Simulation summary

delafossite LuAgO2 by HSE => theoretical minimum vertical gap between the valence and conduction bands 4.37 eV
Sr2Bi3Nb3O14 [P-1] by r²SCAN => total magnetic moment per atom 0.0 μB/atom